Computed values

[r2SCAN+rVV10] La3AgSnS7 [P63]: r2SCAN phonon thermal conductivity in the a direction at 300 K from Boltzmann transport theory = 1.55 W/(m K), b-axis lattice thermal conductivity at 300 K from the Boltzmann transport equation with r2SCAN = 1.55 W/(m K), lattice thermal conductivity along [001] at 300 K obtained by solving the BTE with r2SCAN force constants = 2.84 W/(m K), phonon MFP at 50% of cumulative κL at 300 K from the Boltzmann transport equation with r2SCAN = 36.0 nm, average lattice thermal conductivity κL at 300 K without isotope scattering (Boltzmann transport equation, r2SCAN) = 2.00 W/(m K), 4-phonon to total scattering rate ratio for heat-carrying modes (phonon BTE, r2SCAN, 300 K) = 7.0 %
[Boltzmann equation in PET-MAD, on a structure that the potential relaxed and DFT didn't] ScAs [Fm-3m], temperature: 300: directionally averaged lattice contribution to the thermal conductivity at 300 K (MLFF + BTE) = 24.67 W/(m K), lattice thermal conductivity (LTC) along the highest-LTC direction, MLFF-based BTE, 300 K = 24.67 W/(m K), lattice thermal conductivity along the least conductive direction at 300 K (BTE, machine-learned potential) = 24.67 W/(m K), highest-to-lowest directional ratio of lattice thermal conductivity κl at 300 K obtained by solving the BTE with a machine learning potential (MLP) = 1.00, directionally averaged lattice thermal conductivity κL of the isotopically pure crystal at 300 K from the phonon BTE with an ML potential = 24.67 W/(m K), average phonon broadening relative to mode frequency at 300 K from the BTE with a machine-learning force field = 0.70 %
[r2SCAN with the coupling to phonons] orthorhombic NiYC₂ [Amm2, No. 38]: r2SCAN electronic specific heat coefficient γ, including any spin-orbit correction = 3.81 mJ/(mol K²)
[DFT-r2SCAN] Hf4FeN2 [Cmcm]: width of the photon-energy interval showing hyperbolic behaviour = 0.00 eV, chroma C* = 2, L* colour parameter = 72, a* value = 2, colour coordinate b* = -0.3, smallest principal plasma frequency ħω_p = 1.16 eV
[DFT-r2SCAN] cubic TcGa₂Cl₆ [Fm3̄m, No. 225]: ΔEf = -0.9 eV atom⁻¹
[r2SCAN+rVV10] monoclinic Ga₂Sr₃P₄ [C2/c, No. 15]: calculated minimum direct band gap = 1.49 eV
[DFT-r2SCAN] tetragonal Au₅Cu₄(100) surface [I4/mmm, No. 139]: γ_surf = 1.2 J/m2
[Boltzmann equation in r2SCAN+rVV10] orthorhombic AlCdSbTe [Pmn2₁, No. 31], temperature: 300: average lattice thermal conductivity at 300 K (r2SCAN+rVV10) = 5.24 W/(m K), minimum principal component of κph(300 K) from the BTE at the r²SCAN level = 4.07 W/(m K), lattice thermal conductivity anisotropy ratio κ_max/κ_min at 300 K (BTE, r2SCAN) = 1.61, mean relative phonon linewidth at 300 K (BTE, r2SCAN) = 1.19 %, off-diagonal share of the lattice thermal conductivity at 300 K from r2SCAN Boltzmann transport = 1.11 %
[r2SCAN+U] In3VO6 [Ia-3], gap: own, wavelength: 589, thickness: 30: calculated optical absorption edge minus bandgap = 1.50 eV, calculated Kane energy parameter of the lowest vertical band-to-band transition = 0.00 eV, real refractive index (589 nm) = 2.24, optical anisotropy Δn (589 nm) = 0.000
[DFT-r2SCAN] monoclinic Bi₂Ti₄O₁₁ (bismuth tetratitanate) [C2/c, No. 15]: magnetic moment = 0.0 μB per atom
[DD-r2SCANH with spin-orbit coupling] rhombohedral ordered Mg₀.₈Cd₀.₂Se [R3m, No. 160]: calculated electronic band gap = 3.4 eV
[DD-r2SCANH with spin-orbit coupling] defect chalcopyrite Al₂HgS₄: difference between the lowest direct and fundamental band gaps (E_dir − Eg) in DD-r2SCANH = 0.09 eV
[r2SCAN+rVV10] monoclinic Re₃Tl₂S₆ [C2/c, No. 15]: shear modulus = 23 GPa, E-modulus = 61 GPa
[DFT-HSE06] cubic BiNaTe₂ [Fd3̄m, No. 227]: calculated electronic band gap = 1.8 eV
[HSE06, on the structure from r2SCAN+U, of the electrons alone, at long wavelengths] orthorhombic Gd₂W₃O₁₂ (gadolinium tungstate) [Pbcn, No. 60]: birefringence Δn = 0.019, index of refraction = 1.609
[DFT-r2SCAN] tetragonal ordered AlSb₀.₅P₀.₅ [I4̄2d, No. 122]: K0 = 71 GPa
[DFT-r2SCAN] spinel Ti₂CuS₄(310) surface: work function φ = 5.2 eV
[DFT-r2SCAN] rhombohedral Ti₅CN₄ [R3̄m, No. 166]: r2SCAN electron-phonon resistivity at 300 K in the lowest-resistivity direction, including any SOC correction = 18.84 μΩ cm
[first-order quasi-harmonic phonons in HSE06 (with r2SCAN's k-mesh correction)] MgZr2O5 [Cmcm]: largest principal thermal expansion coefficient α_max (HSE06, 300 K) = 8.5 10⁻⁶/K
[RPBE against the same mixture relaxed again] Co3O2(BO3) [Pbam], compare: mixture: ΔE_RPBE vs. competing-phase mixture = 77 meV atom⁻¹
[DFT-r2SCAN] Sc2PdIn8 [P4/mmm], (112) surface: work function φ = 4.2 eV
[Boltzmann equation in the hybrid HSE06] tetragonal Sn₂TiO₄ [P4₂/mbc, No. 135], temperature: 300: average κL at 300 K (HSE06, BTE) = 2.46 W/(m K), min. principal κL (300 K, BTE, HSE06) = 1.42 W/(m K), ratio of κL along the most conductive direction to that along the least conductive at 300 K (Boltzmann transport, HSE06) = 3.20, mean relative phonon linewidth at 300 K (BTE, HSE06) = 7.94 %, wave-like tunneling fraction of κL at 300 K from the Boltzmann transport equation with HSE06 = 24.02 %
[MPB, on r2SCAN with the gap of HSE06] monoclinic In₂Ba₄O₇ [P2₁/c, No. 14]: short-wavelength limit of anomalous group-velocity dispersion in a waveguide = 707 nm
[DFT-PBEsol] tetragonal MoSc₂ [I4/mmm, No. 139]: K0 = 76 GPa